Computed values

* non-crystalline Ge13Te55Se32 (at.%): r2SCAN with HSE06's shift (remark: a learned potential made the glass; this method failed a lab check: Tauc gap, between like materials) computed Tauc gap 0.799 eV
* amorphous Si36H27B21N16 at 2.413 g/cm³: r2SCAN with HSE06's shift (remark: a learned potential made the glass; this method failed a lab check: refractive index) refractive index at 633 nm 3.083
* non-crystalline ZnO–In2O3 (87.6 mol% ZnO, 12.4 mol% In2O3): r2SCAN with HSE06's shift (remark: a learned potential made the glass) refractive index at 633 nm 2.153
* non-crystalline Si0.84B0.1Ba0.06O0.45N0.96: DFT (r2SCAN) (remark: a learned potential made the glass) static dielectric constant 7.40
* non-crystalline (SiO2)0.901(Al2O3)0.099: hybrid DFT (HSE06) (remark: a learned potential made the glass) computed gap with tail states 6.32 eV
* non-crystalline HfO2–TiO2 (64 mol% HfO2, 36 mol% TiO2): r2SCAN with HSE06's shift (remark: a learned potential made the glass) computed Tauc gap 4.30 eV, refractive index at 633 nm 2.197
* non-crystalline Hf0.82La0.1Al0.08O1.12N0.53: r2SCAN with HSE06's shift (remark: a learned potential made the glass) computed Tauc gap 3.71 eV, refractive index at 633 nm 2.296
* non-crystalline AlO0.7N0.53: r2SCAN with HSE06's shift (remark: a learned potential made the glass) computed Tauc gap 4.41 eV, refractive index at 633 nm 1.864
* amorphous In47Ga30Sn23 oxide: r2SCAN with HSE06's shift (remark: a learned potential made the glass) refractive index at 633 nm 2.060
* non-crystalline (HfO2)0.583(SiO2)0.274(Y2O3)0.109(La2O3)0.034: DFT (r2SCAN) (remark: a learned potential made the glass) static dielectric constant 15.7
* non-crystalline (ZrO2)0.51(BaO)0.28(TiO2)0.21: DFT (r2SCAN) (remark: a learned potential made the glass) static dielectric constant 18.4
* non-crystalline Ge30Si38Te32 (at.%): r2SCAN+rVV10 (remark: a learned potential made the glass) density 4.483 g/cm³, Young's modulus 49.8 GPa, mean coordination 3.37, mean bond length 2.493 Å, formation energy 0.113 eV/atom